Ga2Al4P3Sb3 (P-4m2, No. 115), under biaxial strain of -3.6% in the (001) plane by HSE06 hybrid DFT → calculated E_gap 0.86 eV
C4H10N2S4 (P21/c, No. 14) by r²SCAN+D3(BJ) → electron effective mass m* 1.31 m0
V3MoC4 (I4/mmm) by PET-MAD-S 1.6 (machine-learned potential) (remark: without LO-TO splitting) → ω_max(Γ) 639 cm⁻¹
CuZnS2O8 (C2/m, No. 12), under biaxial strain of +1.5% in the (001) plane by HISS → magnetic moment 0.08 μ_B/atom
NaBrF2 (R-3m, No. 166), under biaxial strain of -1.2% in the (0001) plane by HSE06 hybrid DFT → average volume per atom 18.2 A^3/atom
Re2VS4Te2 (P3m1) by r²SCAN+D3(BJ) → enthalpy of formation -0.34 eV atom⁻¹
La2SbTe (Cmme) by PET-MAD-S 1.6 (machine-learned potential) → B0 52 GPa
TaW5 (C2/m) by vdW-DF3-opt2 → density of states within about 0.2 eV of the Fermi energy 0.391 states/eV per atom
BeLi2SiTe4 (I-42m, No. 121) by HSE06 hybrid DFT (remark: doubtful: it includes the strain energy of another functional's geometry) → enthalpy of formation -0.56 eV atom⁻¹
Co2HfSi2 (I4/mmm, No. 139), +3% strain applied along the [110] axis by MVS → density of states within about 0.2 eV of the Fermi energy 0.623 states/eV per atom
SnCN2 (P63/mmc, No. 194) by WC → density of states within about 0.2 eV of the Fermi energy 0.044 states/eV per atom
TaPt4S7Se3 (P3m1, No. 156) by r²SCAN+D3(BJ) → calculated density 7.963 g/cm³, avg. NN distance rNN 2.432 Å, lattice constant a 3.559 Å, lattice parameter c 27.05 Å, mean distance between the platinum site and the 6 closest atoms 2.412 Å
LiFeBr2I2 (C2, No. 5), under biaxial strain of -0.75% in the (001) plane by HSEsol → electron effective mass m* 7.58 m0
K2LiScBr6 (I4/m), -0.75% biaxial strain in the (001) plane by PET-OMat-S (machine-learned potential) → average volume per atom 30.5 A^3/atom
MgSb4 (P21/c) by DFT (PBEsol) → Debye temperature from elastic wave velocities 180.7 K
SrTaH7 (P21/m, No. 11) by r²SCAN0 → calculated minimum direct band gap 3.608 eV